We ran ωB97X-D3(BJ) on gaseous Hf(OMe)4(SMe2)⁺ (doublet, cation of: (dimethyl sulfide)tetramethoxohafnium) and found that its maximum Hirshfeld α − β electron population of a single OMe ligand is 0.23 and its Hirshfeld spin population on the dimethyl sulfide ligand is 0.75.